Simulation summary

At the DFT (PBEsol) level, K₂S₃SeTl₂ in Fmm2, no. 42 shows a volume of 26.3 Å³/atom.